DFT results

Compound & Space group & Case & Functional & Result \\
\hline
hexagonal Mo$_{3}$InSe$_{3}$(0001) slab & P6$_{3}$/m & 11.1 Å slab & LDA & E$_{vac}$ − E$_{F}$ 4.72 eV \\
CdZnTe2 & P3m1 & - & GLLB-SC & calculated lowest direct bandgap 1.320 eV \\